First-principles data

Within DFT-PBEsol, diffusion of niobium along the Σ3 (112)[1-10] symmetrical tilt grain boundary in body-centered cubic molybdenum (remark: the same calculation in r2SCAN missed its lab check) is found to have a migration barrier of the pair of substitutional Nb and a vacancy on Mo sites (along [1-10]) of 1.43 eV and a migration barrier of the pair of substitutional Nb and a vacancy on Mo sites (along [11-1]) of 1.29 eV.